BiNaF6 (P312) / DFT-PBEsol / formation enthalpy -2.2 eV per atom
Mg2ZrZn6 (P6/mmm) / r²SCAN+D3(BJ)-ATM / formation enthalpy -0.2 eV per atom
Pt2CuAl5 (Pm) / SCAN (remark: doubtful: it includes the strain energy of another functional's geometry) / formation enthalpy -0.7 eV per atom
Cu6PdGe (P-6m2) / DFT (LDA) / formation enthalpy -0.1 eV per atom